[r²SCAN] Ga3Nb5Zn (P6_3/mcm): net magnetic moment μ = 0.0 μB/atom
[r²SCAN] GdO12Sc3Y2 (Cm): decomposition energy (negative if stable) = 73 meV atom⁻¹, atomization energy per atom = 6.37 eV/atom
[the study of doping limits (r2SCAN+rVV10, against HSE06's band edges)] AsIr2S2Sb (R3): E_pin(p-type) − E_VBM = 0.15 eV, EC − EF at the n-type doping limit = -0.12 eV, max(n-type doping limit below CBM, p-type doping limit above VBM) = 0.15 eV
[HSE06] Y2Bi12PtRuO24 (P1): calculated lowest direct bandgap = 1.67 eV, calculated band gap in the presence of spin-orbit coupling = 1.52 eV
[r²SCAN] Ge4Nb5 (Pnma): theoretical density = 8.31 g cm⁻³, decomposition energy (negative if stable) = 49 meV atom⁻¹, atomization energy per atom = 5.74 eV/atom, D(EF) = 0.57 per eV per atom
[an optimally tuned hybrid with spin-orbit coupling] Ge8O30Ta2Zn9 (R3): calculated electronic band gap = 5.2 eV
[r²SCAN] HfLu2O4Se (R-3m): mean atomic volume = 14 Å³/atom
[LAK] Al2Be15P32Si15 (P-4): formation energy per atom = -0.5 eV/atom